Q: What does band alignment in G0W0 (on r²SCAN's bands) give for the (11-20) surface of Li4Hf3S8 (R-3m) (atoms: as cut)?
A: The G0W0 ionization potential is 6.25 eV and the electron affinity χ at the G_0W_0 level is 3.57 eV.

Task: estimate the band alignment in G0W0 (on r²SCAN's bands) result for the NaAlTe3(100) surface (P21/c, no. 14) (remark: about 0.5 eV more on a face of like energy).
Answer: G0W0 ionization potential 5.41 eV and G0W0 electron affinity of the most stable surface 3.51 eV

Task: estimate the band alignment in G0W0 (on r²SCAN's bands) result for the CdAlSbTe(100) surface (Pmn21, no. 31) (against: water).
Answer: G0W0 ionization potential 5.96 eV, electron affinity χ at the G_0W_0 level 4.03 eV, height of the G0W0 conduction band minimum above the proton reduction level at pH 7 0.00 eV, G0W0 driving force for oxygen evolution at pH 7 0.71 eV and lower of the HER and OER driving forces at pH 7 (G0W0) 0.00 eV

Task: estimate the band alignment in G0W0 (on r²SCAN's bands) result for the Zn4SeS3(110) surface (P-43m, no. 215).
Answer: G0W0 ionization potential 7.20 eV

Q: What does band alignment in G0W0 (on r²SCAN's bands) give for the LiZn2GaSe4(110) surface (I-42m, no. 121) (remark: from the mean of two faces 0.5 eV apart)?
A: The G0W0 ionization potential is 7.10 eV and the G0W0 electron affinity of the most stable surface is 3.86 eV.

Task: estimate the band alignment in G0W0 (on r²SCAN's bands) result for the MgGa2SnN4(110) surface (I-42m, no. 121) (remark: from the mean of two faces 1.2 eV apart).
Answer: G0W0 ionization potential 6.73 eV, electron affinity χ at the G_0W_0 level 4.07 eV, height of the G0W0 conduction band minimum above the proton reduction level at pH 7 -0.04 eV, G0W0 driving force for oxygen evolution at pH 7 1.47 eV and lesser of the water reduction and oxidation margins at pH 7 from G_0W_0 band edges of the most stable face -0.04 eV

Task: estimate the band alignment in G0W0 (on r²SCAN's bands) result for the Ga2MoO6(100) surface (Pbcn, no. 60).
Answer: G0W0 ionization potential 9.40 eV and electron affinity χ at the G_0W_0 level 6.14 eV

Task: estimate the band alignment in G0W0 (on r²SCAN's bands) result for the Mg4TeSe2S(100) surface (P-4m2, no. 115).
Answer: G0W0 ionization potential 7.02 eV and G0W0 electron affinity of the most stable surface 3.28 eV

Task: estimate the G0W0@r²SCAN, with the vacuum from r²SCAN result for the (210) surface of BaSeO4 (Pnma) (atoms: as cut).
Answer: G0W0 ionization potential 9.35 eV and electron affinity χ at the G_0W_0 level 1.85 eV

Task: estimate the band alignment in G0W0 (on r²SCAN's bands) result for the (10-10) surface of Pr3NbO4I6 (P63/m) (remark: 4f levels left out).
Answer: G0W0 ionization potential 7.52 eV and G0W0 electron affinity of the most stable surface 4.62 eV

Task: estimate the band alignment in G0W0 (on r²SCAN's bands) result for the (0001) surface of SrPb2(BO3)2 (P-3).
Answer: G0W0 ionization potential 6.52 eV and G0W0 electron affinity of the most stable surface 1.18 eV

Task: estimate the band alignment in G0W0 (on r²SCAN's bands) result for the ErAlF6(100) surface (Fm-3m, no. 225) (remark: about 0.9 eV less on a face of like energy; 4f levels left out).
Answer: G0W0 ionization potential 14.81 eV and G0W0 electron affinity of the most stable surface 2.52 eV

Q: What does band alignment in G0W0 (on r²SCAN's bands) give for the CuPt-ordered GaAlAs2(01-18) surface (R3m, no. 160)?
A: The G0W0 ionization potential is 6.04 eV and the G0W0 electron affinity of the most stable surface is 4.06 eV.

Q: What does G0W0@r²SCAN, with the vacuum from r²SCAN give for the hexagonal La2O3(01-11) surface (P-3m1, no. 164)?
A: The G0W0 ionization potential is 6.22 eV and the electron affinity χ at the G_0W_0 level is 0.47 eV.
In experiments on La2O3 (P-3m1), the electron affinity is 1.9 eV.

Q: What does band alignment in G0W0 (on r²SCAN's bands) give for the Zn4BeS5(1110) surface (I-4m2, no. 119)?
A: The G0W0 ionization potential is 7.32 eV and the G0W0 driving force for oxygen evolution at pH 7 is 2.07 eV.

Task: estimate the band alignment in G0W0 (on r²SCAN's bands) result for the AcAlO3(211) surface (Pm-3m, no. 221) (remark: about 1.2 eV less on a face of like energy).
Answer: G0W0 ionization potential 7.79 eV and G0W0 electron affinity of the most stable surface 1.55 eV